DFT results

HSE06 gives sodalite-type Sr4Al6O12Se a computed band gap of 4.12 eV.

r2SCAN gives La2AgIn8 in #123 a volume per atom of 26.3 A^3/atom.

r2SCAN predicts that Ag2Ta2O7 in Fd-3m has an orbital-resolved DOS at E_F for Ag 4d (eV⁻¹ per Ag atom) of 0.45, an orbital-resolved DOS at E_F for Ta 5d (eV⁻¹ per Ta atom) of 0.020 and an orbital-resolved DOS at E_F for O 2p (eV⁻¹ per O atom) of 0.35.

r2SCAN gives Ba2Rh2Sn2N in #12 a DOS at E_F with SOC of 0.57 per eV per atom.

r2SCAN predicts that Cu3Sb in #194 has a ⟨q_Bader⟩(Cu) of 0.04 e and a ⟨q_Bader⟩(Sb) of -0.13 e.

r2SCAN gives LaNi4Al in #187 a plasma frequency of 3.52 eV, a root mean square (RMS) electron velocity on the Fermi surface of 3.46 ×10⁵ m/s, a ρλ of 14.8 ×10⁻¹⁶ Ω m², a minimum plasma energy ħω_p of 2.83 eV, a largest principal value of ω_p of 4.59 eV and a product of bulk resistivity and mean free path (ρ_0λ) along the optimal axis of 8.89 ×10⁻¹⁶ Ω m².

r2SCAN+rVV10 gives (H3O)Br·H2O in #14 an average Bader volume per O atom of 18.3 Å³, an average Bader volume per H atom of 1.9 Å³ and an average Bader volume per Br atom of 38.6 Å³.

r2SCAN+U predicts that Ca2NiO4 in #139 has a volume-normalised absorption cross-section of a small spherical particle in water over 400–700 nm of 23 μm²/μm³ and a volume-normalised absorption cross-section of a small spherical particle in water over 700–1350 nm of 19 μm²/μm³.

r2SCAN gives CuMg14AlO16 in P4/mmm a density of states effective mass for electrons of 0.36 m₀, an effective density of states for electrons at T = 300 K of 5.4e+18 cm⁻³, a splitting between the lowest and second-lowest conduction bands of 2.41 eV, a hole eff. mass of 3.9 m₀, a hole density-of-states effective mass of 8.9 m₀ and an effective density of states for holes at T = 300 K of 6.6e+20 cm⁻³.

r2SCAN predicts that Sc2MgGa in #123 has a NN Sc–Ga separation of 3.01 Å and a NN Sc–Mg separation of 3.01 Å.

r2SCAN+rVV10 gives SnTeSe3 in #186 a Se 4p PDOS per atom integrated over occupied states of 4.4 and a band center ε_4p − E_F of occupied Se states of -3.22 eV.

r2SCAN gives Pd12PtCu6 in #148 a resistivity–mean free path product along the worst axis of 15.0 ×10⁻¹⁶ Ω m².

r2SCAN gives NbTcO4 in #109 a net spin moment of 0.00 μB per atom.

r2SCAN predicts that La8PtGa2 in #12 has an orbital-resolved DOS at E_F for La 5d (eV⁻¹ per La atom) of 0.78, an orbital-resolved DOS at E_F for La 4f (eV⁻¹ per La atom) of 0.095, an orbital-resolved DOS at E_F for Pt 5d (eV⁻¹ per Pt atom) of 0.19, an orbital-resolved DOS at E_F for Ga 4s (eV⁻¹ per Ga atom) of 0.023 and an orbital-resolved DOS at E_F for Ga 4p (eV⁻¹ per Ga atom) of 0.23.

r2SCAN predicts that AgPdTeO6 in #163 has a magnetization of 0.11 T and a spin polarization at the Fermi level of -97 %.

r2SCAN predicts that Li2CaPbCl6 in #146 has a computed E_g^dir (with SOC) of 3.92 eV.

r2SCAN gives Sc2ZnB6 in #55 a real part ε_1 of the complex permittivity for 633 nm light of 3.3 and an absorptive part ε_2 of the complex permittivity for 633 nm light of 11.

r2SCAN+rVV10 gives Ca3InAs3 in #62 an incompressibility K of 49.1 GPa.

r2SCAN gives CaIr2B2 in #70 a zz component of the Ca electric-field-gradient tensor in its principal axis system of 2.90 ×10²¹ V/m², a Ca quadrupolar asymmetry parameter η_Q of 0.18, an abs(C_Q) for Ca of 2.86 MHz, a highest Ca NQR frequency of 0.612 MHz, a zz component of the B electric-field-gradient tensor in its principal axis system of -1.35 ×10²¹ V/m² and a B quadrupolar asymmetry parameter η_Q of 0.96.

r2SCAN predicts that HfVCu2Ge4 in #99 has a resistivity–mean free path product along the worst axis of 63.3 ×10⁻¹⁶ Ω m² and a current spin polarisation P of -6 %.

r2SCAN+U predicts that Cs3Pu4Br12 in Im-3 has a g(E_F) of 0.67 per eV per atom.

r2SCAN+U predicts that LiCu2O2 in Pnma has a ⟨q_Bader⟩(Li) of 0.90 e, a ⟨q_Bader⟩(Cu) of 0.79 e and a ⟨q_Bader⟩(O) of -1.24 e.

r2SCAN gives Nb2WMo6 in #12 a ⟨q_Bader⟩(Nb) of 0.64 e, a ⟨q_Bader⟩(W) of -0.38 e and a ⟨q_Bader⟩(Mo) of -0.15 e.

r2SCAN predicts that GdCoGa2 in Cmmm has an average Bader volume per Gd atom of 18.2 Å³, an average Bader volume per Co atom of 15.8 Å³ and an average Bader volume per Ga atom of 19.5 Å³.